1. Ti2AuAg3 (space group P4mm, #99), same cell size and shape as Sc2AuAg3: r²SCAN mean distance to the nearest neighbour 2.876 Å, mean distance from the Ti site to its 10 nearest neighbours 2.914 Å
2. HfSiC2 (space group P63mc), at 2.5 GPa: r²SCAN (remark: without LO-TO splitting) highest zone-center phonon 873 cm⁻¹
3. LuAgSSe (space group R-3m, #166): GGA-PBEsol electron effective mass 0.22 electron masses
4. Ba2Lu2AgAuSe2Te4 (space group Amm2, #38): GGA-PBEsol electron effective mass 0.56 electron masses
5. Ga2GeTe (space group I-42d, #122): r2SCAN-L volume 26.7 Å³ per atom
6. B8 BaO, under uniaxial strain of +2.4% in the [1-100] direction, other dimensions fixed: GGA-PBEsol static dielectric constant 30.5; vs experimental value: unstrained BaO (rocksalt, Fm-3m): static permittivity = 34
7. LaAgZn2 (space group R3m, #160): GGA-PBEsol density of states within about 0.2 eV of the Fermi level 0.826 states/eV per atom, mean Fermi velocity 3.590 10⁵ m/s, shear modulus (Hill average) 20.33 GPa, Young's modulus (Hill average) 55.45 GPa, elastic constant C11 115.0 GPa, elastic constant C12 53.10 GPa
8. NiPt5Fe2 (space group I4/mmm, #139): r²SCAN volume 14.2 Å³ per atom